With ωB97X-D3(BJ), we obtain for the reactant complex of the gas-phase abstraction Ru(acac)3 + CH3 → Ru(CH3C(O)CHC(CH2)O)(acac)2 + CH4 (triplet; acac: acetylacetonate) a C-H bond length (bond that breaks during the reaction) of 1.10 Å, a C-H Mayer bond order (bond broken by the reaction) of 0.95, a C-H bond distance (bond that forms during the reaction) of 2.97 Å and a Mayer bond order of the C–H bond formed in the reaction of 0.02.
With ωB97X-D3(BJ), we obtain for the gas-phase abstraction Ru(C6H6)(chd) + Br → Ru(cyclo[CH2CHCHCHCHCH])(C6H6) + HBr (chd: 1,3-cyclohexadiene) a distance between the C and H atoms of the reacting bond in the first reactant of 1.10 Å, a C–H Mayer bond order in the first reactant (reacting bond) of 0.94, an atomic charge of Ru in the first reactant from Hirshfeld population analysis of 0.32 e and a Hirshfeld charge q(C) at the first reactant's reaction site of -0.08 e.